At the r2SCAN on HSE06 geometries level, chlorine incorporated on the carbon sublattice adjacent to vanadium incorporated on the silicon sublattice in 4H-SiC (4H phase, net charge +3, total spin 1/2, k sites of the carbon and silicon sublattices, approximate point group Cs) shows a N↑ − N↓ summed over all C atoms of 0.02 electrons, a N↑ − N↓ summed over all Cl atoms of 0.01 electrons, a N↑ − N↓ summed over all Si atoms of 0.05 electrons and a N↑ − N↓ summed over all V atoms of 0.92 electrons.